Pb3HgTe4 (R-3m) by PBEsol → lowest optical phonon at the zone centre (negative if imaginary) 37.69 cm⁻¹
Pb2CoSbO6 (Fm-3m, cubic) by mBEEF (remark: doubtful: the cells may be in different spin or electronic states, so their differences needn't come from the stated change) → volume 12.7 Å³/atom
SrO (P63/mmc), +2% biaxial strain in the (11-20) plane, other dimensions held by PBEsol → hole mass (harmonic mean over directions) 0.759 m_e, median energy of the optical transitions 7.888 eV, energy relative to the unstrained cell 8.571 meV/atom, mean in-plane stress, positive in tension 4.171 GPa
ZrAg3S4 (P-43m, cubic) by MS2 → volume 28.0 Å³/atom
Ti9Hg3CN2 (P-3m1, trigonal) by HSE06 → volume 14.4 Å³/atom
BaPbTa2O6 (P4/mmm, tetragonal), (001) plane strained biaxially by +2%, remaining dimensions unchanged by MACE-MPA-0 (machine-learned potential) → energy relative to the unstrained cell 13.17 meV/atom, mean in-plane stress, positive in tension 7.183 GPa
CdCl3 (C2) by PBEsol → mean electron effective mass 1.45 m_e
Mg3ZnS4 (P-43m, cubic) by GLLB-SC → mean electron effective mass 0.29 m_e
Co3Pt2 (P-3m1, trigonal), (0001) in-plane biaxial strain of +1.5% by WC → density of states within about 0.2 eV of the Fermi level 1.042 states/eV per atom, spin polarisation near the Fermi level -38.65 %, largest spin moment on one atom 1.878 μB
NaCdI3 (R-3), +1% biaxial strain in the (0001) plane by HSE06 → mean electron effective mass 0.29 m_e
AgCuHgSiS4 (I-4) by r²SCAN → hole mass (harmonic mean over directions) 0.438 m_e
Al2Se3 (Pna21), at 3 GPa by PBEsol → calculated band gap 0.82 eV; vs observed: Al2Se3 (defect wurtzite, P63mc) at ambient pressure: band gap = 3.1 eV (300 K)